DFT results

formula; space group; method; magnetic moment [Bohr magnetons per atom]
FeC6O2N6H8; C2/m; r2SCAN+rVV10; 0.00
thallium titanium vanadium sulfide TlTiV₄S₈; C2/m; r²SCAN; 0.00
Sc5IrBi2; Pnma; r²SCAN; 0.11
ordered AmZr₀.₅Ti₀.₅O₃; I4/m; r2SCAN+U; 1.40
cadmium neptunium iodide CdNpI₆; P3̄1m; r2SCAN+rVV10; 0.00
chromium cobalt phosphide Cr₃CoP₄; Pm; r²SCAN; 0.39
TlRuOCl₄; C2/m; r2SCAN+rVV10; 0.00
yttrium cobalt selenide Y₇CoSe₅; Cmc2₁; r²SCAN; 0.00
V-Cr-Al compound V₆Cr₂Al; C2/m; r²SCAN; 0.00
Nb-Co-Ru compound NbCoRu; P6₃/mmc; r²SCAN; 0.00
Eu-Au-In compound Eu₂Au₃In₄; P6̄2m; r²SCAN; 0.00
Mg-V-Ru compound MgV₄Ru₅; P4/mmm; r²SCAN; 0.15